DFT results

harmonic transition-state theory on RPBE//rev-vdW-DF2 run on the reaction Al(CH3)2Cl* → Al(CH3)2* + Cl* on Al/Co-terminated CoAl(110) precovered with 3.3 CH2CHCH2 per nm², 0.91 nm² cell (remark: the barrier may be too high, as the path starts above the reactants' lowest state; the layer rearranges into a higher form than its reference, and a lower one may exist; no saddle, and the path may rise further; may be too fast, as any rise to the separated fragments isn't counted) finished: log10(reaction probability per collision from the gas) at 300 °C, site blocking by the layer ignored = -13.9
ωB97M-V/SMD//B3LYP-D4 with 12 explicit outer waters run on the aqueous equilibrium [Ce(H2O)8]³⁺ + C4H4O5²⁻ ⇌ [Ce(C4H4O5)(H2O)6]⁺ + 2 H2O, ligand, in any protonation state: L-malate (remark: this method missed its lab check; the method's mean absolute error on like measurements is 2.5 log units) finished: lg K for complex formation at 25 °C = 10.3, standard reaction free energy ΔG° at 25 °C = -58.7 kJ/mol
ωB97M-V//ωB97X-D3(BJ) run on gas-phase formation of SiBr(CH3)3 and H2 from SiH(CH3)3 and HBr by protonolysis finished: Eckart transmission coefficient for the highest-energy transition state at 100 °C = 1.2, Eckart transmission coefficient for the highest-energy transition state at 200 °C = 1.1, Eckart transmission coefficient for the highest-energy transition state at 300 °C = 1.1, Eckart transmission coefficient for the highest-energy transition state at 400 °C = 1.1
RPBE ΔSCF on r2SCAN+rVV10 geometries run on bare Al(111) slab, C atom (bonded to H and 2 C, and to Al of the surface) of intact adsorbed CoCp(CO)2, adsorbed at an areal density of 0.91/nm² (remark: not checked against measurements; partly dissociated, with a bond stretched by over 18%) finished: core-level C 1s binding-energy shift (relative to C bonded to H, 2 C and Co in gaseous CoCp(CO)2, after adding the adsorbate-free surface's work function) = -3.14 eV
transition-state theory on ωB97M-V//r2SCAN+rVV10 run on clean GaAs(110), reaction H2O(g) → OH* + H* (dissociative adsorption; OH goes to the Ga atom and H to the As atom) at two top atoms that face each other across a trough (bare Ga and bare As), 1.35 nm² cell (remark: r2SCAN+rVV10 missed its lab check on barriers) finished: log10 of the gas-surface reaction rate in s⁻¹ per free site at a reactant gas pressure of 1 Torr and 400 °C = 1.4, log10 of the gas-surface reaction rate in s⁻¹ per free site at a reactant gas pressure of 1 Torr and 550 °C = 1.6, log10 of the gas-surface reaction rate in s⁻¹ per free site at a reactant gas pressure of 1 Torr and 700 °C = 1.8, lg(k/s⁻¹), adsorbed state → TS, at 400 °C = 5.5, lg(k/s⁻¹), adsorbed state → TS, at 550 °C = 6.9, lg(k/s⁻¹), adsorbed state → TS, at 700 °C = 7.8
finite-field PBEsol run on hydroxylated α-Al2O3(0001), with 15.3 bridging OH per nm², those unreacted O-H bonds that were held in place (17 per cell) around the step O-H* + O-SiMe2(NMe2)* → (O)2SiMe2* + HNMe2 (earlier: SiMe2(NMe2)2 binds at O-H and loses NMe2 as HNMe2), 1.4 nm² cell (remark: not checked against measurements; the product may have lower forms; each bond is taken as a local mode) finished: ΣI_IR of their stretches (after the step, E ∥ surface normal) = 79 km/mol
r2SCAN with HSE06 band edges run on rutile titanium(IV) oxide [P42/mnm], interstitial Mo atom (Mo_i) (remark: a lower state may be missing; less sure for a partly filled d or f shell; the host's gap is unsure; the guest may have taken a host atom's site) finished: (+4/+2) level relative to the valence band maximum = 2.60 eV, (+4/+2) level's depth below the conduction band minimum = 0.78 eV
DFT (r2SCAN) run on diamond-cubic germanium, substitutional Pd atom (Pd_Ge), M_tot = 0 μ_B at q = 0, M_tot = 1 μ_B at q = -1 (remark: the spin is unsure; other motions may carry the capture; the carrier changes its orbital on the way; such barriers missed their lab check, and real ones can be far lower) finished: Marcus barrier for hole capture in charge state -1 = 0.55 eV